First-principles data

Q: What does r2SCAN+D3(BJ)-ATM give for Al incorporated on the Mo sublattice (Al_Mo) in orthorhombic Mo₂WTaSe₈ [Imm2] (substituted fraction x = 1/4)?
A: The substitution energy E_sub is 2.8 eV.

Q: What does r2SCAN-L give for Sb incorporated on the Te sublattice (Sb_Te) (site 3 of 3) in triclinic Hf₄S₄SeTe₃ [P1] (substituted fraction x = 1/6) (remark: doubtful: the average over energy may be far from the value at the Fermi level itself, and can even change the other way)?
A: The electronic density of states near the Fermi level (within about 0.4 eV) is 0.158 states/eV per atom.

Task: estimate the HSE result for Cd incorporated on the Na sublattice (Cd_Na) in orthorhombic AgNa₂P [Cmcm] (substituted fraction x = 1/16) (remark: doubtful: it includes the strain energy of another functional's geometry).
Answer: substitution energy E_sub 1.3 eV

Q: What does HSE give for the (100) facet of orthorhombic NiRu₂Mo [Imm2] (8.1 Å thin film)?
A: The electronic density of states near the Fermi level (within about 0.2 eV) is 0.720 states/eV per atom.